Simulation summary

- Ni2B [C2/m]: r2SCAN room-temperature resistivity 8.5 μΩ·cm [measured: Ni2B (I4/mcm): resistivity 14 μΩ cm (298 K)]
- LaZrN2 [#166]: PBEsol room-temperature resistivity 16.0 μΩ·cm
- LaPtP [#194]: PBEsol room-temperature resistivity 49.1 μΩ·cm
- Ti3MoRu2 [P4/mmm]: PBEsol room-temperature resistivity 12.6 μΩ·cm
- TiIr2Zn [#123]: r2SCAN room-temperature resistivity 10.2 μΩ·cm
- BaLaAu2As2 [#164]: r2SCAN room-temperature resistivity 153.4 μΩ·cm
- RhCo2Al4 [R-3m]: r2SCAN room-temperature resistivity 16.5 μΩ·cm
- TaRhIr2 [#123]: PBEsol room-temperature resistivity 8.0 μΩ·cm
- HfNbC2 [R-3m]: r2SCAN room-temperature resistivity 21.8 μΩ·cm
- ZrAuCu2 [#25], keeping the ZrAuAg2 lattice: r2SCAN room-temperature resistivity 43.0 μΩ·cm
- VMo2SiC4 [#156]: r2SCAN room-temperature resistivity 65.9 μΩ·cm
- CaSc2Pt3 [#123]: PBEsol room-temperature resistivity 9.2 μΩ·cm
- SrRuGa [P4/nmm]: r2SCAN room-temperature resistivity 49.4 μΩ·cm
- MgAuAgIn [F-43m], on the lattice of MgIrAgIn: PBEsol room-temperature resistivity 5.8 μΩ·cm
- RuPt2 [I4/mmm]: PBEsol room-temperature resistivity 9.7 μΩ·cm
- TiMo3 [#63]: PBEsol room-temperature resistivity 7.5 μΩ·cm